DFT results

aqueous HF + H3PO4 etch step that breaks the Si-O bond of the SiO2 model cluster SiF3-OSiH3, extra explicit H2O: 3, etchant: 1 mol/L, preassociated, mechanism: associative by ωB97M-V/C-PCM//B3LYP-D4 (remark: this method missed its lab check) -> Gibbs free energy of TS4 (Si–O cleavage and H transfer) relative to the separated reactants at 25 °C 44.8 kJ/mol, relative free energy of the product complex (PC) at 25 °C, with the sum of the isolated reactants set to zero 35.1 kJ/mol
Si(NH2)2F-N(SiH3)2 + H3O⁺ acid hydrolysis reaction in water (Si–N cleavage, silicon nitride cluster model), 3 extra explicit H2O, [etchant] = 1 M, associative pathway by r2SCAN-D4/SMD//B3LYP-D4 (remark: this method missed its lab check) -> G_rel (TS4, Si-O formation, 25 °C, zero at separated reactants) -42.8 kJ/mol, Gibbs free energy of the fourth intermediate (adduct) relative to the separated reactants at 25 °C -60.1 kJ/mol, Gibbs energy at 25 °C of transition state 5 (3 hydrogen transfers) with respect to the infinitely separated reactants -26.9 kJ/mol, G_rel of the 5th intermediate (adduct, T = 25 °C, referenced to separated reactants) -64.1 kJ/mol, G(TS6, Si-N breaking) − G(separated reactants) at 25 °C -52.1 kJ/mol, relative free energy of the product complex (PC) at 25 °C, with the sum of the isolated reactants set to zero -103.1 kJ/mol
F⁻-mediated splitting of Si(OH)3-NHSi(CH3)3 (SiCN model cluster) at its Si–N bond under aqueous conditions, 3 extra explicit H2O, [etchant] = 1 M, associative pathway by ωB97M-V/SMD//B3LYP-D4 (remark: this method missed its lab check) -> Gibbs free energy change at 25 °C on going from the separated reactants to transition state 4 (breaking of the Si-N bond) 41.4 kJ/mol, relative free energy of the product complex (PC) at 25 °C, with the sum of the isolated reactants set to zero 1.5 kJ/mol
Si-O bond breaking by H2O, with assistance from H3PO4, in the water-solvated Si(OH)F2-OSiH3 cluster model of SiO2, 3 extra explicit H2O, [etchant] = 1 M, associative pathway by LC-ωPBE-D3(BJ)/SMD//B3LYP-D4 (remark: this method missed its lab check) -> Gibbs free energy change at 25 °C on going from the separated reactants to transition state 4 (breaking of the Si-O bond) 59.3 kJ/mol, relative free energy of the product complex (PC) at 25 °C, with the sum of the isolated reactants set to zero 38.4 kJ/mol
hydrolytic scission of the Si–N linkage of Si(NHSiH3)2F-NHSiH3, a molecular model of silicon nitride, facilitated by 1,2-diaminoethane in aqueous medium, 3 extra explicit H2O, [etchant] = 1 M, associative pathway by r2SCAN-D4/SMD//B3LYP-D4 (remark: this method missed its lab check) -> Gibbs free energy of TS4 (Si–N cleavage and H transfer) relative to the separated reactants at 25 °C 4.9 kJ/mol, relative free energy of the product complex (PC) at 25 °C, with the sum of the isolated reactants set to zero -24.1 kJ/mol
ethylenediamine-assisted Si–O hydrolysis step in the aqueous etching of SiO2 (modeled by the Si(OSiH3)F2-OSiH3 cluster), 3 extra explicit H2O, [etchant] = 1 M, associative pathway by ωB97M-V/C-PCM//B3LYP-D4 (remark: this method missed its lab check) -> Gibbs free energy change at 25 °C on going from the separated reactants to transition state 4 (breaking of the Si-O bond) 25.5 kJ/mol, relative free energy of the product complex (PC) at 25 °C, with the sum of the isolated reactants set to zero 0.4 kJ/mol
wet-etch step in which H2SO4 in water breaks the Ta-O bond of the Ta2O5 cluster model TaO(OH)2-OTaO(OH)2, 1 M pre-complexed etchant, +3 explicit H2O, new metal-ligand bond forms first by ωB97M-V/C-PCM//B3LYP-D4 (remark: this method missed its lab check; includes the metal's uptake of water; the metal may hold too few waters; forms with a further bridge, which can be much lower, were left out) -> Gibbs free energy change at 25 °C on going from the separated reactants to transition state 4 (breaking of the Ta-O bond) -117.6 kJ/mol, relative free energy of the product complex (PC) at 25 °C, with the sum of the isolated reactants set to zero -124.2 kJ/mol
the aqueous cleavage of the Si-N bond of SiF3-NHSiH3 (a cluster model of silicon nitride) by NH2OH (by its O), 3 further explicit waters, etchant at 1 mol/L, associative path by ωB97M-V/SMD//B3LYP-D4 (remark: this method missed its lab check) -> ΔG‡ of TS4 (H transfer) measured from the separated reactants at 25 °C 14.4 kJ/mol, Gibbs free energy of the fourth intermediate (adduct) relative to the separated reactants at 25 °C -17.9 kJ/mol, G_rel of the 5th intermediate (adduct, T = 25 °C, referenced to separated reactants) -43.3 kJ/mol, G(TS6, Si-N breaking) − G(separated reactants) at 25 °C -21.7 kJ/mol, relative free energy of the product complex (PC) at 25 °C, with the sum of the isolated reactants set to zero -40.0 kJ/mol
wet-etch step in which H3PO4 in water breaks the Si-O bond of the SiO2 cluster model SiF3-OSi(OH)2F, 3 extra explicit H2O, [etchant] = 1 M, associative pathway by PBE0-D3(BJ)/SMD//B3LYP-D4 (remark: this method missed its lab check) -> Gibbs free energy of TS4 (Si–O cleavage and H transfer) relative to the separated reactants at 25 °C 38.7 kJ/mol, relative free energy of the product complex (PC) at 25 °C, with the sum of the isolated reactants set to zero 21.6 kJ/mol
the aqueous cleavage of the Ge-N bond of Ge(OH)3-NHGe(OH)3 (a cluster model of the oxidised surface of a nitride of Ge) by F⁻, 3 further explicit waters, etchant at 1 mol/L, associative path by LC-ωPBE-D3(BJ)/SMD//B3LYP-D4 (remark: this method missed its lab check) -> Gibbs free energy change at 25 °C on going from the separated reactants to transition state 4 (breaking of the Ge-N bond) 44.7 kJ/mol, relative free energy of the product complex (PC) at 25 °C, with the sum of the isolated reactants set to zero 0.2 kJ/mol
Ge-O hydrolysis step in acidic wet etching of GeO2 (modeled by the Ge(OH)2F-OGe(OH)3 cluster) with aqueous H3O⁺, 3 extra explicit H2O, [etchant] = 1 M, associative pathway by ωB97M-V/SMD//B3LYP-D4 (remark: this method missed its lab check; probably too high, as the hydronium must stay beside the bond) -> Gibbs free energy change at 25 °C on going from the separated reactants to transition state 4 (breaking of the Ge-O bond) 49.0 kJ/mol, relative free energy of the product complex (PC) at 25 °C, with the sum of the isolated reactants set to zero 37.5 kJ/mol
aqueous cleavage of the Si-O bond of Si(OSi(OH)3)2F-OSi(OH)3 (a cluster model of SiO2) by water, associative reaction in pure water with 3 more waters included explicitly by LC-ωPBE-D3(BJ)/SMD//B3LYP-D4 (remark: this method missed its lab check) -> Gibbs free energy change at 25 °C on going from the separated reactants to transition state 4 (breaking of the Si-O bond) 53.6 kJ/mol, relative free energy of the product complex (PC) at 25 °C, with the sum of the isolated reactants set to zero 19.1 kJ/mol